First-principles data

Task: estimate the rev-vdW-DF2 result for the reaction dmbd* → CH3C(CH)C(CH2)CH3* + H* on Ru(10-11) (dmbd: 2,3-dimethylbutadiene) (remark: not checked against measurements).
Answer: reaction energy with each species adsorbed separately -0.45 eV

Q: What does optB88-vdW//r²SCAN+rVV10 give for the reaction Mo(NtBu)2(NMe2)2 → Mo(NtBu)(NMe2)2* + NtBu* (Mo(NtBu)2(NMe2)2 = bis(tert-butylimido)bis(dimethylamido)molybdenum) at a full inhibitor layer of bis(dimethylamino)dimethylsilane (bound by SiMe2(NMe2)2 → SiC6H17N2* + ½ H2; 2.0 per nm²), less one molecule per cell, on clean molybdenum (110) surface (cell footprint 1.54 nm²) (remark: not checked against measurements; the inhibitors move aside, over an unknown barrier)?
A: The energy change of reaction from isolated reactants to adsorbed products is -1.97 eV.